Simulation summary

formula & system & functional & mean Born effective charge on Zn atoms [e] & mean Born effective charge on Zr atoms [e] & mean Born effective charge on W atoms [e] & mean Born effective charge on O atoms [e] \\
\hline
ZrO$_2$:(Zn,W) in the polar Pca2₁ phase, on 6.25% and 6.25% of cation sites respectively & zero stress, one Zr$_{28}$Zn$_2$W$_2$O$_{64}$ special quasirandom structure (SQS) & r²SCAN+rVV10 & 2.61 & 5.40 & 6.73 & -2.65 \\